Computed values

Formula & System & Functional & Result \\
\hline
[Pb(C$_2$H$_2$N$_3$)(H$_2$O)$_3$]+ in aqueous media & distorted seesaw, singlet, ligand bound by 1 ring N; ligand, in any protonation state: 1,2,4-triazole & ωB97M-V/SMD//B3LYP-D4 with no outer waters & HOMO energy -9.641 eV; LUMO energy (may be a diffuse state) 0.494 eV; continuum solvation energy -373.6 kJ/mol; dipole moment (about the center of mass) 11.05 D \\
[Ru(NH$_3$)(OH)(H$_2$O)$_4$]2+ cation in aqueous media & octahedral, spin multiplicity 2 & ωB97M-V/SMD//B3LYP-D4 with no outer waters & HOMO energy -9.517 eV; LUMO energy (may be a diffuse state) -0.714 eV; continuum solvation energy -966.3 kJ/mol; dipole moment (about the center of mass) 10.87 D \\
[Ti(NH$_2$O)(OH)(H$_2$O)$_4$]2+ cation in aqueous media & distorted pentagonal bipyramidal, singlet, ligand bound by 1 O on N and 1 amine N; ligand, in any protonation state: hydroxylamine & ωB97M-V/SMD//B3LYP-D4 with no outer waters & HOMO energy -11.267 eV; LUMO energy (may be a diffuse state) -0.116 eV; continuum solvation energy -956.2 kJ/mol; dipole moment (about the center of mass) 11.62 D \\
aqueous [B(C3H3O4)(OH)2(H2O)] & tetrahedral, singlet, ligand bound by 1 carboxyl O, protonated at carboxyl O; ligand, in any protonation state: malonate & ωB97M-V/SMD//B3LYP-D4 with no outer waters & HOMO energy -10.834 eV; LUMO energy (may be a diffuse state) 0.601 eV; continuum solvation energy -127.2 kJ/mol; dipole moment 11.36 D \\
aqueous [AsO2(OH)2]⁻ & tetrahedral, singlet & ωB97M-V/SMD//B3LYP-D4 with no outer waters & HOMO energy -10.244 eV; LUMO energy (may be a diffuse state) 0.754 eV; continuum solvation energy -327.8 kJ/mol; dipole moment (about the center of mass) 7.17 D \\
aqueous [TaOF3(OH)2]²⁻ & octahedral, singlet & ωB97M-V/SMD//B3LYP-D4 with no outer waters & HOMO energy -10.294 eV; LUMO energy (may be a diffuse state) 1.017 eV; continuum solvation energy -883.7 kJ/mol; dipole moment (about the center of mass) 4.60 D \\